Simulation summary

| formula | symmetry | system | theory | remark | result |
|---|---|---|---|---|---|
| bilayer of H-WSTe (Te-W-S from the bottom) on H-WSTe (S-W-Te from the bottom) in AbA BcB stacking | - | sites lettered from the bottom, anions in capitals | rev-vdW-DF2 | not checked against measurements | electrostatic potential step (vacuum above minus below) -19.1 mV; interlayer shear mode of rigid layers 13.7 cm-1; interlayer breathing mode of rigid layers 24.1 cm-1; splitting of the top two valence bands at K 42 meV; mean electrostatic potential at the upper layer's atoms minus the lower's -15.0 mV |
| Ge | - | Ga_Ge–H_i complex, at the measured lattice, charge 0, Cs but nearly C3v symmetry, atom: the defect's H, with 1 Ge and 1 Ga as neighbours | DFT-r2SCAN | - | bond angle Ge-H-Ga 177 degrees |
| amorphous oxide of In and Zn in the atomic ratio 1:2 | - | O atom (bonded to 2 In and 2 Zn; 3.25 Å from the defect) at interstitial H (charge +1; as a hydroxyl; nearest metals Zn at 2.3 Å, In at 2.5 Å, In at 2.6 Å, In at 2.8 Å and In at 2.9 Å) | DFT-r2SCAN | such values missed their lab check; a learned potential made the glass | quadrupole coupling C_Q of ¹⁷O 0.89 MHz; field-gradient asymmetry η 0.51 |
| gas-phase dissociative electron attachment e⁻ + Hf(OMe)3(OSiMe3) → Hf(OMe)2(OSiMe3) + OCH3⁻ | - | - | PBE0-D3(BJ)//ωB97X-D3(BJ) | not checked against measurements | thermochemical threshold energy at 0 K 3.56 eV |
| amorphous oxide of Ga and Zn in the atomic ratio 1:1 | - | O atom (bonded to 1 Ga and 2 Zn; 3.50 Å from the defect) at an O vacancy with one H 2.2 Å away (charge -1; as H on metal; the missing O was bonded to 1 Ga and 3 Zn; the metals nearest to the vacant site are Zn at 1.5 Å, Zn at 1.9 Å, Zn at 2.1 Å, Ga at 2.3 Å and Ga at 3.4 Å) | LAK on r²SCAN geometries | such values missed their lab check; a learned potential made the glass; the structure isn't a minimum in HSE06; metals trap two of the electrons | quadrupole coupling C_Q of ¹⁷O 3.94 MHz |
| the reaction Al(CH3)Cl2* → Al(CH3)Cl* + Cl* on Al-terminated D023-ZrAl3(110) | - | - | RPBE//rev-vdW-DF2 | this method puts whole depositions too far uphill | reaction energy (each species adsorbed separately) -0.07 eV |
| zinc-blende ZnS | F-43m | Na on Zn's site next to Na on Zn's site, charge 0, atom: Na with 6 S at 2.59 to 3.24 Å and 3 Zn at 2.90 to 3.00 Å, part of the defect | HSE06 ΔSCF on r²SCAN geometries | such values missed their lab check, which had only other elements | core-level Na 1s binding-energy shift (relative to Na on Zn's site at charge -1) 1.58 eV |
| gaseous AsHI | - | name: hydridoiodoarsenic | G0W0@ωB97X-D3(BJ)//ωB97X-D3(BJ) | not checked against measurements | binding energy of occupied level 1 (counted from the highest, with levels of like energy grouped) 8.7 eV; binding energy of occupied level 2 (counted from the highest, with levels of like energy grouped) 9.7 eV; binding energy of occupied level 3 (counted from the highest, with levels of like energy grouped) 10.2 eV; binding energy of occupied level 4 (counted from the highest, with levels of like energy grouped) 11.0 eV; binding energy of occupied level 5 (counted from the highest, with levels of like energy grouped) 11.1 eV; binding energy of occupied level 6 (counted from the highest, with levels of like energy grouped) 11.3 eV |
| gas-phase abstraction from WBr5 by GeH3 to form WBr4 and GeH3Br | - | - | ωB97M-V//ωB97X-D3(BJ) | this method missed its lab check on transition metals' reaction enthalpies; strong spin-orbit coupling is left out | reaction enthalpy at 298 K -182.5 kJ/mol; Gibbs energy of reaction at 100 °C and 1 bar -181.0 kJ/mol; Gibbs energy of reaction at 200 °C and 1 bar -180.1 kJ/mol; Gibbs energy of reaction at 300 °C and 1 bar -179.1 kJ/mol; Gibbs energy of reaction at 400 °C and 1 bar -178.0 kJ/mol |
| amorphous oxide of In and Ga in the atomic ratio 1:2 | - | Ga atom (neighbours O at 1.81, 1.86 and 1.93 Å; H at 1.58 Å; nearest metal Ga at 3.18 Å; 1.58 Å from the defect) at an O vacancy holding one H (charge -1; as H on metal; the missing O was bonded to 2 In and 1 Ga; nearest metals Ga at 1.6 Å, In at 2.4 Å, In at 2.5 Å, Ga at 3.2 Å and Ga at 3.4 Å) | DFT-r2SCAN | not checked against measurements; a learned potential made the glass; metals trap two of the electrons, and in HSE06 such forms are almost never as stable as charge +1; includes a lasting rearrangement of the glass; without the cell's charged background, about 0.2 eV higher per unit of positive charge; with the core hole its sign may differ | initial-state Ga 1s binding-energy shift (relative to its element's mean in the defect-free film) 0.34 eV; initial-state Ga 1s binding-energy shift (relative to the same atom without the defect) 0.70 eV |
| protolytic elimination of HF from Ti(OH)F3 + H2O to form Ti(OH)2F2 in the gas phase | - | - | r²SCAN-D4//ωB97X-D3(BJ) | the same calculation in ωB97M-V missed its lab check on activation energies; the saddle lies below the separated products | activation enthalpy at 298 K (from separated reactants, singlet path) 21.2 kJ/mol |
| bare Rh(111) | - | N atom (bonded to H and 2 C, and to Rh of the surface) of intact adsorbed HNEtMe, coverage 1.01 per nm² | PBEsol ΔSCF on r²SCAN+rVV10 geometries | not checked against measurements | core-level N 1s binding-energy shift (relative to N bonded to H and 2 C in gaseous HNEtMe, after adding the adsorbate-free surface's work function) 0.30 eV |
| amorphous oxide of In and Zn in the atomic ratio 1:5 | - | O atom (bonded to 1 In and 2 Zn; to 1 In and 3 Zn without the defect; 3.09 Å from the defect) at an O vacancy (charge 0; the missing O was bonded to 1 In and 3 Zn; nearest metals Zn at 1.7 Å, Zn at 1.7 Å, Zn at 1.7 Å, In at 2.5 Å and In at 3.4 Å) | HSE06 on r²SCAN geometries | such values missed their lab check; a learned potential made the glass; the sign means little, as η is near 1 | quadrupole coupling C_Q of ¹⁷O 4.11 MHz |
| amorphous mixed oxide of indium, gallium and zinc in the atomic proportions 5:1:3 | - | In atom (with a share of the trapped electrons; neighbours O at 2.19, 2.20 and 2.21 Å; nearest metal Zn at 2.75 Å; 4.07 Å from the defect) at interstitial H (charge -1; as a hydroxyl; nearest metals Zn at 2.6 Å, In at 2.6 Å, Ga at 2.6 Å, Zn at 2.6 Å and Ga at 2.7 Å) | HSE06 on r²SCAN geometries | such values missed their lab check, which had only other elements; a learned potential made the glass; it may ionize in a larger cell; metals trap two of the electrons, and in HSE06 such forms are almost never as stable as charge +1; includes a lasting rearrangement of the glass | quadrupole coupling C_Q of ¹¹⁵In -389 MHz; field-gradient asymmetry η 0.37 |
| short-circuited TiN(111)/Hf0.5Zr0.5O2(001)/TiN(111) capacitor with a polar Pca2_1 film and N-terminated electrodes | - | 8 cation planes thick, ordered alloy, rock-salt TiN strained to fit the film, abrupt single-domain model, polarization counted from cubic fluorite, with 1 O added for each outermost cation at its top interface, polarized away from the top interface, planes counted from the interface that the polarization points away from | r²SCAN+rVV10 | not checked against measurements; an electrode reconstructed | density of states at the Fermi level in cation plane 1 0.00056 per eV per cation; density of states at the Fermi level in cation plane 2 3.9e-05 per eV per cation; density of states at the Fermi level in cation plane 3 2.4e-06 per eV per cation; density of states at the Fermi level in cation plane 4 8.2e-07 per eV per cation; density of states at the Fermi level in cation plane 5 3.9e-06 per eV per cation; density of states at the Fermi level in cation plane 6 2.3e-05 per eV per cation |
| m-Hf0.5Zr0.5O2 (001) slab in vacuum (P21/c, 6 cation layers) | - | Hf and Zr in alternate planes, 2×1 cell, bare, doped with 1 Si for Hf per 53 Å² cell, dopants in the outermost cation layer at the face with the lower vacuum level before doping | PBEsol on r²SCAN+rVV10 geometries | not checked against measurements; includes a lasting rearrangement of the host | solution energy (taking up α-cristobalite and giving off monoclinic HfO2) -0.475 eV per Si; change on doping in the vacuum-level step (face with the higher vacuum level before doping minus face with the lower vacuum level before doping) -0.70 eV |
| Ta(NMe2)5 adsorbed on hydroxylated monoclinic HfO2(001), with 7.6 bridging OH per nm² | - | coverage 0.95 per nm², intact | rev-vdW-DF2//r²SCAN+rVV10 | not checked against measurements | adsorption energy (negative if bound) -0.91 eV |
| (-111) surface of HfF4 | - | reaction Hf* + F* + H(Me2amd)(g) → Hf(Me2amd)* + HF(g) (Me2amd = N,N'-dimethylacetamidinate) at a top Hf atom (originally bonded to 6 F), 1.78 nm² cell | rev-vdW-DF2//r²SCAN+rVV10 | not checked against measurements | reaction energy of the ligand's uptake -0.45 eV |
| amorphous mixed oxide of indium, gallium and zinc in the atomic proportions 4:2:3 | - | O atom (bonded to 2 Ga and 1 Zn; to 2 Ga and 2 Zn without the defect; 3.12 Å from the defect) at an O vacancy holding one H (charge -1; as H on metal; the missing O was bonded to 1 In, 1 Ga and 2 Zn; nearest metals Ga at 1.7 Å, Zn at 1.9 Å, Zn at 1.9 Å, In at 2.6 Å and Ga at 3.2 Å) | DFT-r2SCAN | such values missed their lab check; a learned potential made the glass; metals trap two of the electrons, and in HSE06 such forms are almost never as stable as charge +1 | quadrupole coupling C_Q of ¹⁷O 2.52 MHz; field-gradient asymmetry η 0.53 |
| fourth transition state in the aqueous oxidation of the Ge-Si bond of Ge(SiH3)(OH)2-SiH3 (a cluster model of SiGe) by H2O2 | - | 6 further explicit waters, etchant at 1 mol/L, multistep oxidation; at this point: Ge-O forms, O-O breaks and 2 H transfers | B3LYP-D4/C-PCM | - | Ge-Si distance (bond to the leaving group) 2.838 Å; magnitude of the imaginary frequency 153 cm-1; Ge-O distance (forming bond) 2.640 Å; angle between the forming bond and the bond to the leaving group 37 degrees |
| IrO2 | P42/mnm | Mo migration by the vacancy mechanism, on Ir's site, paired with a vacancy of Ir | DFT-r2SCAN | not checked against measurements; a lower path may be missing; activation energies built on it missed their lab check | migration barrier (in all three dimensions) 5.63 eV; top of the highest hop in which the guest moves (above the lowest guest-vacancy pair) 4.97 eV |
| single W adatom on Cu(111) with 0.25 ML Sb substituted into the top layer | - | - | r²SCAN+rVV10 | this method missed its lab check on metal adatoms; the adatom is metastable, as it's lower once it enters or rearranges the surface; functionals disagree on its spin; the added element's arrangement is assumed | adsorption energy from the free atom (negative if bound) -3.385 eV |
| GaN | - | Cd_Ga–Ge_Ga complex, charge 0 | DFT-r2SCAN | such values missed their lab check, which had only other elements | initial-state Ga 2p binding-energy shift from the perfect crystal (one atom 2.8 Å from the defect's centre) 0.03 eV; initial-state Ga 2p binding-energy shift from the perfect crystal (mean over 4 atoms 4.2 Å from the defect's centre) 0.22 eV; initial-state Ga 2p binding-energy shift from the perfect crystal (one atom 4.8 Å from the defect's centre, the lower in value of 2 sorts there) -0.23 eV; initial-state Ga 2p binding-energy shift from the perfect crystal (one atom 4.8 Å from the defect's centre, the higher in value of 2 sorts there) 0.17 eV |
| clean InP(110) | - | etch step CCl4(g) → CCl3 (near the surface, with no covalent bond to it) + Cl (on 1 In) (CCl4 breaking its C-Cl bond), 1.47 nm² cell | HSE06-D3(BJ)//r²SCAN+rVV10 | not checked against measurements | activation barrier (from the adsorbed state) 0.84 eV; transition-state energy (relative to the separated reactants) 0.26 eV; reverse barrier 0.16 eV; overall barrier (largest rise from any state to a later one) 0.84 eV |